Calculated properties

We ran HSE06 ΔSCF on r2SCAN+rVV10 geometries on an Al atom (bonded to 3 O and Al of the surface) of the adsorbed product of the step O-H* + (O)2AlCl* → (O)3Al* + HCl (earlier: AlCl3 monomer binds at O-H and loses Cl as HCl, then the grafted group loses Cl as HCl to another O-H) on hydroxylated α-Al$_2$O$_3$(0001) (15.3 bridging OH/nm²) (adsorbate coverage of 0.73 per nm²) (remark: its lab check passed, but had no case like this; its calibration, in a metal, may not carry over; the product may have lower forms) and found that its core-level Al 2p3/2 binding energy (from the vacuum level of the adsorbate-free surface, calibrated to one measured line) is 77.37 eV.